formula	space group	method	result
Al₂Mn₂Sr₃As₂O₅	I4/mmm	r2SCAN meta-GGA	max. atomic moment 3.68 μ_B; net magnetization 0.00 T; energy gain of the FM state over the most stable alternative spin configuration -575 meV per magnetic atom
Mn2RhBe3	P63/mmc	r2SCAN meta-GGA	max. atomic moment 3.60 μ_B; net magnetization 0.00 T; absolute spin polarisation at the Fermi level 0.0 %; energy gain of the FM state over the most stable alternative spin configuration -234.5 meV per magnetic atom
WGdSrKO₆	F4̄3m	r2SCAN meta-GGA	max. atomic moment 6.83 μ_B; net magnetization 0.56 T; energy gain of the FM state over the most stable alternative spin configuration 0.0 meV per magnetic atom
GaPtRhUGe	P4/nmm	r2SCAN meta-GGA	max. atomic moment 2.44 μ_B; net magnetization 0.00 T; absolute spin polarisation at the Fermi level 0.0 %; energy gain of the FM state over the most stable alternative spin configuration -99 meV per magnetic atom